Computed values

According to PBEsol+DMFT, Ti2Ru4Ni2AlSi3 in I4mm, #107 has a computed band gap of 0.0 eV.

At the HSE06 level, the MoIr3Al2 (101) surface in P4/mmm, #123 (13.8 Å film) shows a computed band gap of 0.0 eV.

According to HSE06, Cu3SnSb in P21/m has a computed band gap of 0.0 eV.

According to HISS, LiNbIrAl in F-43m, #216 has a computed band gap of 1.0 eV.

At the LDA level, InGa3S4 in Cm shows a computed band gap of 1.0 eV.

At the HSEsol level, Au2Ag3 in Fdd2, #43 shows a computed band gap of 0.0 eV.

At the HSE06 level, the (10-10) surface of MgRh2 in P63/mmc (8.8 Å film) shows a computed band gap of 0.0 eV.

According to HSE06, the (110) surface of CaIrGaSn in Cmc21 (11.8 Å film) has a computed band gap of 0.0 eV.

According to PBEsol, TiInAl2N4 in Pm, #6 has a computed band gap of 0.0 eV.

At the HSE06 level, the V3W3N4 (110) surface in P4mm, #99 (4.1 Å film) shows a computed band gap of 0.0 eV.

According to r2SCAN, Gd2AgZn in P4/mmm, #123 has a computed band gap of 0.0 eV.

When bulk GeO2 (rutile, P42/mnm) is measured, the band gap is 4.6 eV. According to r2SCAN, the β-cristobalite-type GeO2 (110) surface in I-42d, #122 (9.0 Å film) has a computed band gap of 2.9 eV.

At the r²SCAN+D3(BJ)-ATM level, Bi2SSe2 in Pnma, #62 shows a computed band gap of 1.4 eV.

According to r2SCAN, AuInBi in C2/m, #12 has a computed band gap of 0.0 eV.

According to HSE06, a freestanding sheet of CoFCl in P21/m, #11 (1 layer) has a computed band gap of 4.4 eV.

At the HISS level, a freestanding sheet of Mo3S2Se3Te in Cm, #8 (2 layers) shows a computed band gap of 1.1 eV.

According to vdW-DF2, the (11-20) surface of La2PtSe in P63/mmc (10.3 Å film) has a computed band gap of 0.0 eV.

According to HSE06, Rb6Li2Ag4BiSb3 in Cm has a computed band gap of 1.3 eV.

At the r2SCAN level, the HfZrNb2Si2 (100) surface in I4mm, #107 (3.8 Å film) shows a computed band gap of 0.0 eV.

At the HSE12s+SOC level, the Hf2VC3 (110) surface in I4/mmm, #139 (6.7 Å film) shows a computed band gap of 0.0 eV.

According to HISS, the (001) surface of Sc4FeTe in C2/c (10.1 Å film) has a computed band gap of 0.0 eV.

According to HSE12s, the (10-10) surface of Ca2MgIn6 in P-3m1 (11.1 Å film) has a computed band gap of 0.0 eV.

At the PBEsol level, a (010) slab of SrTa2O6 (about 8 Å thick (on the ordered crystal's own axes), with V for the outermost Ta) shows a computed band gap of 2.6 eV.

At the HSE06 level, a (100) film of Fe5Rh (about 13 Å thick, with Ni for the outermost Fe) shows a computed band gap of 0.0 eV.